DFT results

chlorine-covered silicon (110) surface, reaction SiCl2(g) + Cl* → SiCl3* (insertion in a surface bond) at a surface Si atom, periodic surface cell, 1.25 nm² | r2SCAN+rVV10 (remark: not checked against measurements; includes the strain of a crowded layer) | binding energy before reaction (negative if bound) -0.34 eV | product energy referenced to the separated reactants -0.96 eV
α-cristobalite SiO2(101) with 4.9 single silanols per nm², etch step (*O)3Sn(OH) + HF(g) → (*O)3SnF + H2O(g) (HF replacing OH; Sn in place of the reacting Si atom), 1.63 nm² cell | HSE06-D3(BJ)//r2SCAN+rVV10 (remark: not checked against measurements; a lower adsorbed state, with the proton already passed, may exist) | binding energy of the reactant to the surface (negative if bound) -0.60 eV
amorphous Si3N4 with 4.3 NH2 and 4.3 NH per nm², etch step (*N)2(*NH)Si(NH2) + HF(g) → (*N)2(*NH)SiF + NH3(g) (HF replacing NH2, with a neighbouring group of the surface as the proton's relay), at the Si that starts bonded to N at 1.71, N at 1.71, N at 1.81 and N at 1.85 Å, whose 1.71 Å bond breaks, 1.16 nm² cell | HSE06-D3(BJ)//r2SCAN+rVV10 (remark: not checked against measurements; one patch of a glass that a learned potential made; one site of one small amorphous model; the surface is metastable, as it has a lower form) | binding energy of the reactant to the surface (negative if bound) -0.55 eV
clean Si(001)-2x1, reaction SbH3(g) → SbH2* + H* (dissociative adsorption) at the two atoms of one dimer (bare Ge and bare Ge), periodic surface cell, 2.36 nm² | r2SCAN+rVV10 (remark: not checked against measurements) | binding energy before reaction (negative if bound) -0.93 eV | product energy referenced to the separated reactants -2.07 eV
Ge(100)-(2×1) with one OH and one H per dimer, all OH on the same side of the dimer row, reaction O-H* + Hf(NEtMe)4 → O-Hf(NEtMe)3* + HNEtMe (first ligand exchange), periodic surface cell, 1.28 nm² | r2SCAN+rVV10 (remark: not checked against measurements; crowded by its periodic images) | binding energy before reaction (negative if bound) -1.38 eV